Simulation summary

1. elementary step N$_2$H$_4$* → 2 NH$_2$* over Mo(321) in the presence of 1.8 coadsorbed acac ligands per nm², 1.67 nm² cell, acac: acetylacetonate: harmonic transition-state theory on r²SCAN+rVV10//rev-vdW-DF2 (remark: the same calculation in rev-vdW-DF2 missed its lab check on clean surfaces' barriers; the layer has a lower arrangement that the search missed; any barrier to entering the layer is left out) log10 of the reactive sticking coefficient at 300 °C, neglecting site blocking by the layer 0.0
2. surface reaction HCOOH_ads → HCOO_ads + H_ads on Ru(0001) with 5.9 × 10¹⁴ cm⁻² of preadsorbed CO, A = 1.02 nm²: harmonic transition-state theory on r²SCAN+rVV10//rev-vdW-DF2 (remark: the same calculation in rev-vdW-DF2 missed its lab check on clean surfaces' barriers; any barrier to entering the layer is left out) log10 of the reactive sticking coefficient at 300 °C, neglecting site blocking by the layer 0.0
3. formation of NH$_2$* and H* from NH$_3$* on the Ir(211) slab with EtCp preadsorbed at a surface density of 1.6 nm⁻², A = 1.82 nm²: harmonic transition-state theory on RPBE//rev-vdW-DF2 (remark: any barrier to entering the layer is left out) log10 of the reactive sticking coefficient at 300 °C, neglecting site blocking by the layer -4.6